Calculated properties

compound	space group	system	functional	remark	result
rhombohedral ordered Ga0.5Al0.5N	R-3m	at 6 gigapascals	PET-OMat-S (machine-learned potential)	-	V/N 8.8 A^3/atom
monoclinic MnPO3	C2/m	-	DFT (PBE)	-	maximum local spin moment 4.852 Bohr magnetons
cubic lithium	Im-3m	-	r2SCAN+D3(BJ)	-	density of states within about 0.2 eV of the Fermi energy 0.440 states/eV per atom; mean Fermi velocity ⟨vF⟩ 9.158 10⁵ m/s
monoclinic Fe7Ni	C2/m	-	EAM (force field)	without LO-TO splitting	highest Γ-point phonon frequency 369 cm⁻¹
trigonal ordered W0.5Mo0.5N	P3m1	ε_biax = +3% in the (10-10) plane, all other strains zero	DFT-LDA	doubtful: the k-mesh, or the interpolation on it, may be too coarse	mean Fermi velocity ⟨vF⟩ 3.473 10⁵ m/s
monoclinic ZrNbNi2	Pm	uniaxial [010] strain of -1.2%	r2SCAN meta-GGA	-	density of states within about 0.2 eV of the Fermi energy 1.004 states/eV per atom; mean Fermi velocity ⟨vF⟩ 2.056 10⁵ m/s; total energy per atom referenced to zero strain 0.884 meV per atom; applied uniaxial stress (σ > 0 for tension) -1.444 GPa
CuPt-ordered Ga2PAs	R3m	+1.5% biaxial strain in the (11-20) plane	DFT (PBE)	-	total energy per atom referenced to zero strain 4.659 meV per atom; avg. in-plane stress (+ = tension) 2.208 GPa
B2 TiRu	-	-	MACE-MPA-0 (machine-learned potential)	-	bulk modulus B0 232 GPa